Calculated properties

* AlBrI2 adsorbed on Al-terminated D023-ZrAl3(110): detailed balance with unit sticking on optB88-vdW//rev-vdW-DF2 (remark: the same calculation in rev-vdW-DF2 missed its lab check on binding energies; some starts fell apart, so it may be short-lived) common logarithm of the desorption rate coefficient k<sub>des</sub> in s⁻¹ at 200 °C -8.6, common logarithm of the desorption rate coefficient k<sub>des</sub> in s⁻¹ at 300 °C -4.2, common logarithm of the desorption rate coefficient k<sub>des</sub> in s⁻¹ at 400 °C -1.0
* cyclo[CH<sub>2</sub>CH<sub>2</sub>CH<sub>2</sub>CH<sub>2</sub>CH<sub>2</sub>]* on Si-terminated Mo<sub>5</sub>Si<sub>3</sub>(110): detailed balance with unit sticking on r²SCAN+rVV10//rev-vdW-DF2 (remark: the same calculation in rev-vdW-DF2 missed its lab check on binding energies) common logarithm of the desorption rate coefficient k<sub>des</sub> in s⁻¹ at 200 °C 11.1, common logarithm of the desorption rate coefficient k<sub>des</sub> in s⁻¹ at 300 °C 11.8, common logarithm of the desorption rate coefficient k<sub>des</sub> in s⁻¹ at 400 °C 12.3
* CH3CH2CHCH2 adsorbed on Rh(100): detailed balance with unit sticking on optB88-vdW//rev-vdW-DF2 (remark: the same calculation in rev-vdW-DF2 missed its lab check on binding energies) common logarithm of the desorption rate coefficient k<sub>des</sub> in s⁻¹ at 200 °C 1.2, common logarithm of the desorption rate coefficient k<sub>des</sub> in s⁻¹ at 300 °C 4.0, common logarithm of the desorption rate coefficient k<sub>des</sub> in s⁻¹ at 400 °C 5.9
* Co(CO)<sub>3</sub>(NO) on Co/Si-terminated CoSi<sub>2</sub>(110): detailed balance with unit sticking on r²SCAN+rVV10//rev-vdW-DF2 (remark: the same calculation in rev-vdW-DF2 missed its lab check on binding energies; a bond is so stretched that an adsorbate may be little more than its pieces; a ligand is bound by another atom than usual) common logarithm of the desorption rate coefficient k<sub>des</sub> in s⁻¹ at 200 °C -10.4, common logarithm of the desorption rate coefficient k<sub>des</sub> in s⁻¹ at 300 °C -5.3, common logarithm of the desorption rate coefficient k<sub>des</sub> in s⁻¹ at 400 °C -1.7
* Al(CH3CH(CH2)CH3)3 adsorbed on Al/Cu-terminated θ-CuAl2(101): detailed balance with unit sticking on rev-vdW-DF2 (remark: this method missed its lab check on binding energies; some starts fell apart, so it may be short-lived) common logarithm of the desorption rate coefficient k<sub>des</sub> in s⁻¹ at 200 °C 6.3, common logarithm of the desorption rate coefficient k<sub>des</sub> in s⁻¹ at 300 °C 8.3, common logarithm of the desorption rate coefficient k<sub>des</sub> in s⁻¹ at 400 °C 9.7
* AlCpI2 adsorbed on Al/Cu-terminated η2-CuAl(001) (axes b < c < a): detailed balance with unit sticking on RPBE//rev-vdW-DF2 (remark: the same calculation in rev-vdW-DF2 missed its lab check on binding energies; an adsorbate's ring lies on the surface, and has nearly left its metal) common logarithm of the desorption rate coefficient k<sub>des</sub> in s⁻¹ at 200 °C 8.4, common logarithm of the desorption rate coefficient k<sub>des</sub> in s⁻¹ at 300 °C 10.3, common logarithm of the desorption rate coefficient k<sub>des</sub> in s⁻¹ at 400 °C 11.5
* SiBrI<sub>3</sub> on the Mo/Si-terminated (110) surface of tetragonal MoSi<sub>2</sub>: detailed balance with unit sticking on RPBE//rev-vdW-DF2 (remark: the same calculation in rev-vdW-DF2 missed its lab check on binding energies) common logarithm of the desorption rate coefficient k<sub>des</sub> in s⁻¹ at 200 °C 2.7, common logarithm of the desorption rate coefficient k<sub>des</sub> in s⁻¹ at 300 °C 5.2, common logarithm of the desorption rate coefficient k<sub>des</sub> in s⁻¹ at 400 °C 6.9
* HCN/Ir(100) adsorption system: detailed balance with unit sticking on optB88-vdW//rev-vdW-DF2 (remark: the same calculation in rev-vdW-DF2 missed its lab check on binding energies) common logarithm of the desorption rate coefficient k<sub>des</sub> in s⁻¹ at 200 °C -5.0, common logarithm of the desorption rate coefficient k<sub>des</sub> in s⁻¹ at 300 °C -1.2, common logarithm of the desorption rate coefficient k<sub>des</sub> in s⁻¹ at 400 °C 1.6